DFT results

When fcc Rh(100) under a thin melt-quenched Ti layer (layer of 26 atoms per nm², mean of 2 samples, 116 Å² surface cell) is calculated with PBEsol + Boltzmann transport (remark: the same calculation in r2SCAN missed its lab check; a learned potential made the layer; so thin a layer can crystallize, which makes the result depend on the cell; the samples are probably one ordered structure), the surface diffuseness 1 − p (0 = fully specular) is 0.667 and the surface-scattering contribution to the resistivity–thickness product per surface, thick-film limit is 4.47 μΩ cm nm. We ran rev-vdW-DF2//r2SCAN+rVV10 on the reaction iPrOH → OiPr* + H* (by O-H scission; iPrOH = isopropanol) on Mo(110) (clean surface) (1.12 nm² cell) (remark: not checked against measurements) and found that its reaction energy from the separated reactants to the adsorbed products is -2.57 eV. We ran RPBE on an individual Co adatom on Ru(0001) at +1.5% (tensile) in-plane biaxial strain (remark: the same calculation in r2SCAN+rVV10 missed its lab check on metal adatoms) and found that its adatom adsorption energy E<sub>ads</sub> (gas-phase atom as zero, negative if bound) is -3.614 eV. We ran r2SCAN+rVV10 on polar orthorhombic (Pca21) ZrO2 with Sc on 6.25% of the cation sites and compensating vacancies on 1.56% of the O sites ((001) film at -3% biaxial strain, one quasi-random Zr30Sc2O63 cell, uniform polarization reversal through the tetragonal structure) and found that its V/N<sub>cation</sub> at the transition state is 32.49 Å³ and its calculated E<sub>g</sub> (at the transition state) is 4.22 eV.